HSE06 predicts that Al replacing Sn neighboring Sb replacing Sn (AlSn–SbSn) in rutile SnO2 (space group P42/mnm, No. 136) (ground-state configuration in each charge state) (remark: the supercell may bias an open shell's anisotropy; not checked against measurements) has a change in formation energy at a hydrostatic volume change of -1.5% (charge +1, Fermi level at the valence band top) of -194 meV, a change in formation energy at a hydrostatic volume change of +1.5% (charge +1, Fermi level at the valence band top) of 179 meV, a change in formation energy at -2% biaxial strain in the (001) plane (charge +1, Fermi level at the valence band top) of -292 meV, a change in formation energy at +2% biaxial strain in the (001) plane (charge +1, Fermi level at the valence band top) of 199 meV, a change in formation energy at -1% strain under uniaxial stress along [100] in the most favourable orientation (charge +1, Fermi level at the valence band top) of -31 meV and a change in formation energy at +1% strain under uniaxial stress along [100] in the most favourable orientation (charge +1, Fermi level at the valence band top) of 22 meV.